DFT results

r2SCAN meta-GGA run on As substituting for Si at the metastable form of the coincidence interface of Si-terminated NiSi2(111) with N-terminated TiN(111), one solute per 0.88 nm² of interface, lattice-matched at 7:12 surface cells with a 10.9° twist, mismatch strain of -2.8% and -2.8% taken up by TiN (remark: not checked against measurements; an idealized interface, with no sites tried inside the TiN; the clean interface may be only metastable) finished: segregation energy from a substitutional site in bulk NiSi2 (negative if bound) (most stable site) = -0.44 eV